Computed values

Calculations on In on Si's site next to interstitial Fe in diamond cubic Si [Fd-3m] (charge +1, spin 2, about Cs symmetry, nucleus: Si with 4 Si at 2.35 to 2.40 Å and 1 Fe at 2.74 Å, 2.74 Å from the atom with the most spin, mean of 2 alike) with PBEsol on HSE06 geometries (remark: another electronic state than HSE06's; not a gapped ground state in this method) yield a net spin on the atom (in its Voronoi cell) of 0.028 electrons.

With r2SCAN+rVV10//rev-vdW-DF2, we obtain for an adsorbed 1,5-COD layer on Ru(0001) (1.59 nm² cell, cod: 1,5-cyclooctadiene) (remark: not checked against measurements; lies above a mixture of thinner and denser layers in rev-vdW-DF2) a mean adsorption energy per adsorbate (negative if bound) (2.5 per nm²) of -2.17 eV.

With LAK on r2SCAN geometries, we obtain for an O atom (bonded to 1 In and 3 Zn; 2.88 Å from the defect) at an O vacancy (charge +2; the missing O was bonded to 1 In and 3 Zn; nearest metals Zn at 2.0 Å, Zn at 2.2 Å, In at 2.4 Å, Zn at 2.7 Å and Zn at 3.3 Å) in amorphous oxide of In and Zn in the atomic ratio 1:2 (remark: such values missed their lab check; a learned potential made the glass; includes a lasting rearrangement of the glass) a quadrupole coupling C_Q of ¹⁷O of -2.18 MHz.

Calculations on a single Fe adatom on free-standing graphene with a divacancy whose reconstruction gives three five-membered and three seven-membered rings (adsorbed state, relaxed) with r2SCAN+rVV10 yield a Bader charge of Fe of 0.94 e and a shortest Fe-C distance of 2.14 Å.

Calculations on the reaction [C6H13S]* + HfCl4 → Cl* + [C6H13S]HfCl3 at a full inhibitor layer of hexanethiol (bound by HexSH → C6H13S* + ½ H2; 6.1 per nm²), less one molecule per cell, on clean (110) facet of W (1.48 nm² periodic slab, gas held at 10 Pa) with transition-state theory on rev-vdW-DF2//r2SCAN+rVV10 (remark: not checked against measurements; from a constrained structure, not a true saddle; the reference layer relaxed to a lower form; the top may be a constrained point on the way into the layer; with estimated vibrations) yield a log10 of the rate constant of the reaction from the adsorbed state in s⁻¹ (250 °C) of -10.4.

With PBE0-D3(BJ)//ωB97X-D3(BJ), we obtain for the polar dissociation of an isolated RuHCl molecule to RuCl⁺ and H⁻ by electron impact (remark: not checked against measurements; a ground state's spin is unsure) a thermochemical threshold energy at 0 K of 9.92 eV.

Calculations on the aqueous cleavage of the In-O bond of In(OH)2(H2O)-OIn(OH)2(H2O) (a cluster model of In2O3) by OH⁻ (3 further explicit waters, etchant at 1 mol/L, hydrolysis) with B3LYP-D4/C-PCM (remark: this method missed its lab check; the metal has fewer neighbors than in many solids, so may react far more easily than its film; the metal may hold too few waters; ωB97M-V's barriers on metals are below measured ones; forms with a further bridge, which can be much lower, were left out) yield a Gibbs energy rise at 25 °C (between the two points that set ωB97M-V's barrier) of 23.3 kJ/mol.

Calculations on the He + Cr system (two neutral atoms in free space) (lowest-energy state found, with respect to the isolated atoms) with scalar-relativistic r2SCAN (remark: not checked against measurements) yield an interaction energy (0.25 Å apart) of 742.2 eV, an interaction energy (0.3 Å apart) of 493.4 eV, an interaction energy (0.35 Å apart) of 337.6 eV, an interaction energy (0.4 Å apart) of 237.7 eV, an interaction energy (0.45 Å apart) of 172.2 eV and an interaction energy (0.5 Å apart) of 128.0 eV.

Calculations on an O atom (bonded to 2 In, 1 Ga and 1 Zn; 2.91 Å from the defect) at interstitial H (charge -1; as H on metal; nearest metals In at 1.8 Å, Ga at 2.4 Å, Zn at 2.6 Å, Zn at 2.7 Å and Ga at 3.3 Å) in amorphous multicomponent oxide with In, Ga and Zn cations in a mole ratio of 1:1:4 with LAK on r2SCAN geometries (remark: such values missed their lab check; a learned potential made the glass; usually not the lowest form at this charge) yield a quadrupole coupling C_Q of ¹⁷O of -2.83 MHz.

With r2SCAN+rVV10, we obtain for the reaction Hf(NMe2)4 → Hf(NMe2)3* + NMe2* (Hf(NMe2)4 = tetrakis(dimethylamido)hafnium) at a full inhibitor layer of bis(dimethylamino)dimethylsilane (bound by SiMe2(NMe2)2 → SiC4H12N* + C2H6N*; 1.3 per nm²), less one molecule per cell, on clean C54-TiSi2(001) surface (slab cell with a surface area of 1.57 nm²) (remark: the slab has a lower form) a Bader charge of the reacting Si atom at the transition state of -0.90 e, a Bader charge of the reacting Hf atom at the transition state of 2.13 e and a Bader charge of the reacting N atom at the transition state of -1.21 e.

Calculations on a single Cu adatom on bare α-quartz SiO2(0001), closed by siloxane bridges with r2SCAN+rVV10 yield a distance to the nearest O atom (at the easiest hop's saddle) of 2.92 Å, a height above the clean surface's outermost atom (at the easiest hop's saddle) of 2.46 Å, a Bader charge (at the easiest hop's saddle) of 0.04 e and a magnitude of its Hirshfeld spin moment (at the easiest hop's saddle) of 0.88 μB.

With r2SCAN + Boltzmann transport with electron-phonon scattering, we obtain for CaAuBi [F-43m] (remark: this method missed its lab check; without dispersion, so weakly bound layers or chains may lie too far apart) a phonon-limited resistivity at 295 K of 36.2 μΩ cm and an electron mean free path at 295 K, as ρλ over the phonon-limited resistivity of 26.3 nm.

With HSE06, we obtain for a S_O center in InGaZnO4 [#10] (Ga and Zn ordered in rows, charge +1, spin 1/2, on the O site with 2 Ga and 2 Zn at a mean 2.03 Å, about Cs symmetry, nucleus: O with 1 Zn at 1.95 Å and 3 In at 2.17 to 2.18 Å, 2.94 Å from the atom with the most spin) (remark: this charge is never the stable one) a principal ¹⁷O hyperfine value (smallest in size) of -4.68 MHz, a principal ¹⁷O hyperfine value (middle in size) of -4.71 MHz, a principal ¹⁷O hyperfine value (largest in size) of -40.1 MHz and a core-polarization part of the isotropic ¹⁷O hyperfine coupling of 10.2 MHz.

Calculations on gaseous SnH3(SH) (name: trihydrido(sulfanyl)tin) with ωB97X-D3(BJ) yield a Hirshfeld charge on the Sn atom of 0.39 e, a Hirshfeld charge on each lone H on the central Sn of -0.08 e and a Hirshfeld charge on the sulfanyl ligand of -0.15 e.

Calculations on the reaction Rh(acac)(cod)* → Rh(CH3C(O)CHC(CH2)O)(cod)* + H* on Rh(111) precovered with 10.2 H per nm² (1.57 nm² cell, acac: acetylacetonate, cod: 1,5-cyclooctadiene) with RPBE//rev-vdW-DF2 (remark: any barrier to entering the layer is left out) yield an energy of the transition state relative to the gas-phase reactant of 1.56 eV.

Calculations on the Langmuir–Hinshelwood reaction of Ta(NH)I3* with H* yielding Ta(NH)I2* and HI* on N-terminated epsilon-TaN(10-11) with harmonic transition-state theory on r2SCAN+rVV10//rev-vdW-DF2 (remark: the same calculation in rev-vdW-DF2 missed its lab check on barriers; probably too high; only an estimate, as no saddle converged; a reactant or product has no intact minimum) yield a log10 of the backward rate constant in s⁻¹ (300 °C, per site at unit coverages) of -5.6.

Calculations on monoclinic P21/c HfO2 co-doped with Y (12.5%) and Nb (12.5%) on the cation sublattice (fully relaxed, single Hf24Y4Nb4O64 SQS) with r²SCAN yield a mean static permittivity (at fixed strain) of 19.6, a lowest principal static permittivity (at fixed strain) of 15.8, a middle principal static permittivity (at fixed strain) of 20.3 and a highest principal static permittivity (at fixed strain) of 22.5.

With CCSD(T) with measured sublimation enthalpies, we obtain for the reaction 2 Al(CH3)3(g) + 5 MoO2Br2(g) → Mo(s) + 4 MoOBr2(g) + 2 AlBr(g) + 6 CO(g) + 9 H2(g) a reaction enthalpy at 298 K of 13.96 eV.

Calculations on a Cl atom (bonded to Si; one of 3 alike) of intact adsorbed SiCl4 on bare α-Al2O3 (0001) substrate (adsorbate coverage of 0.73 per nm²) with r2SCAN ΔSCF on r2SCAN+rVV10 geometries (remark: not checked against measurements; at best metastable, as a reacted form is lower) yield a core-level Cl 2p3/2 binding-energy shift (relative to Cl bonded to Si in gaseous SiCl4) of -0.40 eV, an initial-state part of the Cl 2p3/2 shift (relative to Cl bonded to Si in gaseous SiCl4) of 0.50 eV and a final-state (screening) part of the Cl 2p3/2 shift (relative to Cl bonded to Si in gaseous SiCl4) of -0.90 eV.

Calculations on tetrakis(dimethylamido)zirconium adsorbed on Cu2O(100) with 5.6 bridging OH per nm² (a model of copper's native oxide) (1.43 nm² cell) with transition-state theory on optB88-vdW//r2SCAN+rVV10 (remark: not checked against measurements; includes a rearrangement of the surface) yield a Arrhenius activation energy of molecular desorption (250 °C) of 1.42 eV, a log10 of the rate constant of molecular desorption in s⁻¹ (150 °C) of 6.2, a log10 of the rate constant of molecular desorption in s⁻¹ (250 °C) of 9.4 and a log10 of the rate constant of molecular desorption in s⁻¹ (350 °C) of 11.6.

Calculations on the conversion of In(OH)2(OInF(OH)(H2O))(H2O) into InF(OH)2(H2O) and In(OH)3(H2O) by reaction with H2O in water (undissociated solutes at 1 mol L⁻¹ in pure water, no explicit solvent molecules) with DLPNO-CCSD(T)/CBS//B3LYP-D4 plus ωB97M-V/SMD solvation (remark: checked against only a few measurements) yield a Gibbs energy of reaction at 25 °C of 33.3 kJ/mol.

Calculations on regular Si-O bonding site near the all-amorphous interface of La2O3 on SiO2 (2.7 Å into the amorphous SiO2 from interface 1, total charge 0, reaction: Si-O + H2O → Si-OH + H-O) with r²SCAN (remark: one path at one site in one model; not checked against measurements) yield a reaction energy (final less initial state) of -1.59 eV.

Calculations on HfO2:Co (Pca2₁, 6.25% cation-site substitution, 3.12% of O sites vacant for charge balance) (fully relaxed, one Hf30Co2O62 SQS, uniform switching through the tetragonal P4_2/nmc structure) with HSE06 on r2SCAN+rVV10 geometries (remark: not checked against measurements) yield a switching barrier of 51.1 meV per formula unit.

With HSE06 on r2SCAN geometries, we obtain for Ge [#227] ([100] tensile test at a constant confining pressure of 8 GPa, other stresses relaxed, stress and strain measured from the hydrostatically compressed state) (remark: past the first instability in r2SCAN; on a coarse k-mesh that may miss the band edges) a band gap (at r2SCAN's highest stress) of 0.00 eV.

With r2SCAN + Landauer transport, we obtain for the Σ11 (332)[1-10] symmetric tilt grain boundary in CsCl-type RuAl (remark: this method missed its lab check on pure metals' clean boundaries) a specific resistance of 1.30 fΩ m², a mean electron reflection probability of 64.3 % and a Landauer conductance per area of 0.4933 ×10¹⁵ S/m².

With r2SCAN with HSE06 band edges, we obtain for a Mo_i center in tetragonal ZrO2 (remark: a lower state may be missing; an unsure finite-size correction) a zero phonon line (electron capture at charge +3) of 3.06 eV, a relaxation energy (electron capture at charge +3) of 0.75 eV, a mean phonon energy (electron capture at charge +3) of 61 meV, a lower bound on the Huang Rhys factor (electron capture at charge +3) of 12.2, a classical barrier to nonradiative capture (electron capture at charge +3) of 1.77 eV and an emission width at 300 K (electron capture at charge +3) of 0.56 eV.

Calculations on aniline adsorbed on hydroxylated monoclinic HfO2(001), with 7.6 bridging OH per nm² (associative (non-dissociative) adsorption at 0.95 nm⁻²) with rev-vdW-DF2//r2SCAN+rVV10 (remark: not checked against measurements) yield an adsorption energy (negative if bound) of -1.11 eV.

With r2SCAN+rVV10, we obtain for a Si atom (in C2H9N2Si; bonded to H and 2 N, and to N of the surface) of the adsorbed product of the step N-SiH(NMe2)2* + NH3 → N-SiH(NH2)(NMe2)* + HNMe2 (earlier: SiH(NMe2)3 binds at N-H and loses NMe2 as HNMe2) on Si3N4(0001) (β phase, NH2: 6.0 nm⁻², NH: 6.0 nm⁻²) (adsorbate coverage of 0.67 per nm²) (remark: the product may have lower forms) a bond length Si-H of 1.49 Å, a shortest bond length Si-N of 1.71 Å, a longest bond length Si-N of 1.72 Å, a bond length Si-N (to the surface) of 1.71 Å and a height above the adsorbate-free surface's top heavy atom of 1.6 Å.

With transition-state theory on RPBE//r2SCAN+rVV10, we obtain for the reaction SiH3CH3(g) → SiH2CH3* + H* (dissociative adsorption) at the two atoms of one dimer (bare Si and bare Si) on clean Si(001)-(2×1) with one P atom in the nearest equivalent top-layer site not bonded to the reaction site (lateral cell area of 2.36 nm²) (remark: r2SCAN+rVV10 missed its lab check on barriers) a log10 of the rate of crossing the barrier in s⁻¹ (from the gas at 1 Torr, per free site, 400 °C) of -1.0, a log10 of the rate of crossing the barrier in s⁻¹ (from the gas at 1 Torr, per free site, 600 °C) of -0.3, a log10 of the rate of crossing the barrier in s⁻¹ (from the gas at 1 Torr, per free site, 800 °C) of 0.1 and a log10 of the rate of crossing the barrier in s⁻¹ (from the gas at 1 Torr, per free site, 1000 °C) of 0.5.

Calculations on the [In(C2H3N3)(OH)(H2O)4]2+ cation in aqueous media (octahedral, singlet, ligand bound by 1 ring N, protonated at ring N; ligand, in any protonation state: 1,2,3-triazole) with ωB97M-V/SMD//B3LYP-D4 with no outer waters yield a HOMO energy of -10.559 eV, a LUMO energy (may be a diffuse state) of 0.041 eV, a continuum solvation energy of -883.1 kJ/mol and a dipole moment (about the center of mass) of 7.91 D.

With r2SCAN-D4//ωB97X-D3(BJ), we obtain for the gas-phase protolysis Rh(cod)Cp + HCOOH → Rh(HCOO)(cod) + CpH (cod: 1,5-cyclooctadiene) (remark: the same calculation in ωB97M-V missed its lab check on activation energies; part of the path wasn't followed, so the barrier may be higher) an activation enthalpy at 298 K (from separated reactants, singlet path) of 71.8 kJ/mol.

Calculations on CF3COOH adsorbed on monolayer MoS2 (freestanding) (associative (non-dissociative) adsorption at 0.72 nm⁻²) with r2SCAN+rVV10 yield a net Bader charge on the adsorbate of -0.03 e and a vacuum level shift on adsorption of 0.12 eV.